Simulation summary

r²SCAN run on Li4SrAs2 (R-3m) finished: hole effective mass (harmonic mean over directions) = 0.395 m₀
r²SCAN run on Pd₃Pt₂Ni₃ (R3m), constrained to the Fe₃Pt₂Ni₃ lattice finished: net spin moment = 0.5 μB per atom
MACE-MPA-0 (machine-learned potential) run on V₇Si (I4/mmm) finished: incompressibility = 185 GPa
PET-OMAD-S (machine-learned potential) run on ordered AlP₀.₂As₀.₈ (R3̄m) finished: incompressibility = 94 GPa
r²SCAN run on In₄GeBi₂Te (I4̄2m) finished: formation energy = -0.2 eV per atom
HSE06 run on Cd₂BiPO₆ (Cmc2₁) finished: electron effective mass = 1.07 m₀
r²SCAN run on Zr₂Ti₂BiSb (I4mm) finished: lowest ω_opt(Γ) (< 0 if imaginary) = 71.94 cm⁻¹
PET-OMAD-S (machine-learned potential) run on Au₇In₂Ga₂ (C2/m) finished: shear modulus (VRH average) = 13.96 GPa, aggregate Young's modulus Y (VRH) = 39.92 GPa, Poisson's ratio (Voigt–Reuss–Hill average) = 0.430, speed of sound (longitudinal, polycrystalline) = 2.877 km s⁻¹, transverse wave speed cT in a polycrystalline solid = 1.010 km s⁻¹, Debye temperature from elastic wave velocities = 127.5 K